First-principles data

rhombohedral Ag₃Cu₂ (R3̄m) was studied in r2SCAN+D4, where its computed band gap equals 0.00 eV.
The Ni_Se defect in beta-GaSe (1/16 substitution) was studied in r2SCAN+rVV10, where its lattice constant a equals 3.734 Å, its lattice constant c equals 15.78 Å, its mean distance from the doped site to its 3 nearest neighbours equals 2.366 Å and its change in volume per atom equals -3.556 %.
Nb substituting for Ti (next to 8 Rh and 4 Ti) in Ti3IrRh2 (P4/mmm) (1 in 12) was studied in DFT-HSE06 (remark: doubtful: it includes the strain energy of another functional's geometry), where its substitution energy equals 0.68 eV.
Within r2SCAN+rVV10, the Zn_Ga defect in monoclinic Fe₅Ga (C2/m) (1/4 substitution) (remark: doubtful: it includes the strain energy of another functional's geometry) is found to have a substitution energy of 0.44 eV.
Within DFT-r2SCAN, a neutral Be vacancy in BeO (P63/m) (36-atom cell) is found to have a net spin moment of the cell of 1.999 μB and a largest spin moment on one atom of 0.526 μB.
monoclinic MnSe₄Sn (P2/m) was studied in DFT (LDA), where its density of states within about 0.2 eV of the Fermi level equals 0.342 states/eV per atom, its spin polarisation near the Fermi level equals -8.94 % and its largest spin moment on one atom equals 2.862 μB.
The P_N defect in orthorhombic CCr₃N (Cmcm) (1/6 substitution) was studied in DFT-HSE06, where its density of states within about 0.4 eV of the Fermi level equals 0.504 states/eV per atom.
Ba3Ti2MnO9 (P-3m1) was studied in LDA+U, where its largest spin moment on one atom equals 2.966 μB.
The (100) surface plane of perovskite CdO₃Sn (d_slab = 11.2 Å) was studied in r2SCAN+D3(BJ)-ATM, where its electron affinity equals 5.18 eV.
Within PBEsol+DMFT, Sc3Rh2In3 (P-62m) is found to have a largest lasting moment of a d shell in the paramagnet of 0.043 μB, a largest instantaneous moment of a d shell of 1.170 μB and a mass enhancement of the quasiparticles of 1.029.
Within DFT (LDA), the neutral V_As defect (site 1 of 2) in trigonal Al₂AsGaN₂ (P3m1) (vs. pure elements, 48 atoms/cell) (remark: doubtful: it includes the strain energy of another functional's geometry) is found to have a formation energy of -0.48 eV.
Within vdW-DF-C09, orthorhombic CaGe₂O₅ is found to have a computed widest gap near the Fermi level of 2.963 eV and a computed gap between filled and empty levels of 2.963 eV.
Within r2SCAN+rVV10+SOC, Cd substituting for Au in BaAgAuS2 (C2/m) (1 in 6) (remark: doubtful: it includes the strain energy of another functional's geometry) is found to have a substitution energy of 0.60 eV.
Within DFT-r2SCAN, monoclinic CdGe₂Na₆ (C2/m) is found to have a volume of 26.1 Å³/atom.
Within DFT-HSE06, trigonal Al₅InN₃P₃ (P3m1) is found to have a density of states within about 0.4 eV of the Fermi level of 0.050 states/eV per atom.
Within TM, orthorhombic BrI₅Ti₂ (Amm2) is found to have a largest spin moment on one atom of 0.448 μB.